Calculated properties

CaAuAs, (11-20) slab, ~11 Å thick, indexed on the ordered crystal's axes; DFT-PBEsol; unit-cell edge length a 4.095 Å; b 7.502 Å; average distance from each atom to its closest neighbor 2.671 Å; distance between the outermost atomic planes 9.255 Å
TaMoS2Se2, sheet; DFT (r2SCAN); unit-cell edge length a 11.59 Å; b 20.05 Å; distance between the outermost atomic planes 3.204 Å
LaRuSbO6 (P312); DFT (r2SCAN); unit-cell edge length a 5.274 Å; c-axis lattice parameter 5.180 Å
D019 WIr3, Ru at the W position, substitution level 1/6; DFT (r2SCAN); unit-cell edge length a 5.505 Å; c-axis lattice parameter 4.386 Å; mean dopant-site bond length (CN = 12) 2.733 Å; relative change in volume per atom -0.369 %
Zn2PAt (I-42d); hybrid DFT (HSE06); unit-cell edge length a 6.082 Å; c-axis lattice parameter 11.74 Å; density ρ 5.686 g/cc; average distance from each atom to its closest neighbor 2.477 Å; closest atom–atom distance 2.306 Å
PrNi5 (P6/mmm); DFT-PBEsol; unit-cell edge length a 4.820 Å; c-axis lattice parameter 3.921 Å; density ρ 9.143 g/cc; average distance from each atom to its closest neighbor 2.467 Å; average bond length from Pr to its 18 closest atoms 2.999 Å [expt.: a = 4.95, c = 3.97 Å (Zn5Ca type), density 8.55 g/cm³ (CaCu5 type, X-ray density from lattice constants)]
Ga3AlN2Sb2 (P1); DFT (r2SCAN); unit-cell edge length a 3.279 Å; b 7.387 Å; c-axis lattice parameter 12.89 Å
CdZn4Se2Te3 (Cm), Sb at the Te position (site 1 of 3), 16.7% Sb doping; DFT (r2SCAN); unit-cell edge length a 22.15 Å; b 4.186 Å; c-axis lattice parameter 6.116 Å; mean dopant-site bond length (CN = 4) 2.603 Å; relative change in volume per atom -0.288 %